Q: What does RPBE give for a single Os adatom on Ni(111)?
A: The distance to the nearest Ni atom (at the easiest hop's saddle) is 2.30 Å, the height above the clean surface's outermost atom (at the easiest hop's saddle) is 1.77 Å, the Bader charge (at the easiest hop's saddle) is -0.12 e and the magnitude of its Hirshfeld spin moment (at the easiest hop's saddle) is 2.43 μB.